Simulation summary

orthorhombic Pt4Pd [Immm, no. 71] by r2SCAN -> volume per atom 15.2 Å³ per atom